Task: estimate the r2SCAN+rVV10 result for P63/mmc V2AlC(0001) on P-6m2 GaSe(0001).
Answer: shortest distance across the interface 2.44 Å and interface dipole (ID) 0.600 eV

Task: estimate the r2SCAN+rVV10 with HSE06 band edges result for the 2D heterostructure HfSe$_2$/PtSe$_2$ (remark: this method failed a lab check: barrier for holes).
Answer: band offset VBM(PtSe$_2$) − VBM(HfSe$_2$) 0.0129 eV

Task: estimate the r2SCAN+rVV10 result for SrTiO$_3$(110) (Pm$\bar{3}$m) covered by Co$_2$FeAl(110) (Fm$\bar{3}$m) (remark: this method failed a lab check: work of separation).
Answer: ideal work of separation 1.17 J/m^2

Q: What does r2SCAN+rVV10 give for Si(110) (Fd$\bar{3}$m) covered by MoS$_2$(0001) (R3m), coincidence cell 4?
A: The ideal work of separation is 0.291 J/m^2, the shortest distance across the interface is 2.48 Å and the interface dipole (ID) is 0.106 eV.

Task: estimate the r2SCAN+rVV10 with HSE06 band edges result for Sn(100) on ZnF2(110) (rutile structure).
Answer: Schottky barrier Φ$_n$ 0.983 eV

Q: What does r2SCAN+rVV10 with HSE06 band edges give for CuAlO$_2$(01$\bar{1}$2) (R$\bar{3}$m) contacted by PdCu$_3$(100) (Pm$\bar{3}$m) (remark: this method failed a lab check: a barrier's change between two metals on one substrate)?
A: The Schottky barrier Φ$_n$ is 1.71 eV and the Schottky barrier Φ$_p$ is 1.79 eV.

Task: estimate the r2SCAN+rVV10 result for Ti-terminated Ti$_2$AlC(0001) (211 MAX structure) with an Ag(111) overlayer.
Answer: ideal work of separation 3.39 J/m^2, W$_{ad}$ (capped at 2γ_metal) 2.48 J/m^2, wetting angle 0 ° and metal–substrate distance 2.42 Å

Q: What does r2SCAN+rVV10 give for MgI$_2$(0001) (P$\bar{3}$m1) covered by BaSe$_3$(100) (P$\bar{4}$2$_1$m), coincidence cell 2?
A: The ideal work of separation is 0.201 J/m^2, the shortest distance across the interface is 3.70 Å and the interface dipole (ID) is 0.221 eV.

Task: estimate the r2SCAN+rVV10 result for P43212 Y2Ge2O7(100) on F-43m BeS(111)A, fit 3.
Answer: ideal work of separation 1.79 J/m^2, shortest distance across the interface 1.50 Å and interface dipole (ID) -0.355 eV

Task: estimate the r²SCAN result for the CdTe(110)/Dy interface.
Answer: γ$_{int}$ -2.11 J/m^2

Q: What does r2SCAN+rVV10 give for Zr$_2$N$_2$S(0001) (P6$_3$/mmc) covered by Pd(111) (Fm$\bar{3}$m) (remark: this method failed a lab check: work of separation)?
A: The ideal work of separation is 2.29 J/m^2.

Q: What does HSE06+SOC give for the In$_{0.1875}$Al$_{0.5}$Ga$_{0.3125}$N/GaN heterojunction (substrate: ZnO(0001))?
A: The band offset CBM(GaN) − CBM(In$_{0.1875}$Al$_{0.5}$Ga$_{0.3125}$N) is -0.0853 eV, the calculated band gap E$_g$ of In$_{0.1875}$Al$_{0.5}$Ga$_{0.3125}$N is 3.33 eV and the calculated band gap E$_g$ of GaN is 3.04 eV.

Q: What does r2SCAN+rVV10 with HSE06 band edges give for the 2D heterostructure BiClTe/TiNBr (remark: this method failed a lab check: barrier for holes)?
A: The band offset VBM(TiNBr) − VBM(BiClTe) is -0.976 eV.

Task: estimate the r2SCAN+rVV10 result for AcOBr(001) (P4/nmm) covered by Au(110) (Fm$\bar{3}$m), coincidence cell 2.
Answer: shortest distance across the interface 3.18 Å and interface dipole (ID) 0.310 eV

Task: estimate the r2SCAN+rVV10 with HSE06 band edges result for the 2D heterostructure WSe$_2$/Mo$_{0.75}$W$_{0.25}$Te$_2$ (remark: this method failed a lab check: barrier for holes).
Answer: band offset VBM(Mo$_{0.75}$W$_{0.25}$Te$_2$) − VBM(WSe$_2$) 0.202 eV

Task: estimate the TASK result for Ba2TiS4 in Pnma.
Answer: calculated offset of the lowest direct gap above the band gap from the TASK meta-GGA 0.01 eV